[r2SCAN + Boltzmann transport with electron-phonon scattering] rock-salt TiC (Fm-3m) (remark: this method missed its lab check on Hall coefficients for a constant mean free path): weak-field ordinary Hall coefficient at 295 K = 0.791 ×10⁻¹⁰ m³/C, phonon-limited Hall mobility μH at 295 K = 6.9 cm² V⁻¹ s⁻¹
[ωB97M-V//ωB97X-D3(BJ)] the gas-phase protolysis Rh(MeCp)(chd) + HCl → Rh(chd)Cl + MeCpH, MeCpH: 1-methylcyclopentadiene, chd: 1,3-cyclohexadiene (remark: this method missed its lab check on activation energies; the saddle lies below the separated products): enthalpic barrier at 298 K from infinitely separated reactants along the singlet reaction path = 88.6 kJ mol⁻¹